Within DFT (r2SCAN), Sc3Ru3Ge2B [P-62m, #189] is found to have an average Bader charge of Sc of 1.56 e, an average Bader charge of Ru of -0.68 e, an average Bader charge of Ge of -1.08 e and an average Bader charge of B of -0.49 e.